Si-Si bond cleavage in Si(OH)3-SiH3 (a cluster model of silicon) by HF in aqueous solution, no further explicit waters, etchant at 1 mol/L, direct path with no adduct
functional: ωB97M-V/SMD//B3LYP-D4
remark: this method missed its lab check
gas-phase electronic part of the Gibbs energy barrier at 25 °C: 116.8 kJ/mol
continuum solvation part of the Gibbs energy barrier at 25 °C: 15.1 kJ/mol
zero-point part of the Gibbs energy barrier at 25 °C: -0.2 kJ/mol
thermal enthalpy part of the Gibbs energy barrier at 25 °C: -3.2 kJ/mol
entropic (-TΔS) part of the Gibbs energy barrier at 25 °C: 34.9 kJ/mol

PtAl2 [Fm-3m, cubic], interstitial Cl
functional: r²SCAN
remark: a host atom left its site as it relaxed
relaxation volume (192-site supercell): 24.4 Å³
distance from the defect atom to the nearest Al atom: 2.27 Å
Bader charge of the Cl defect atom: -0.88 e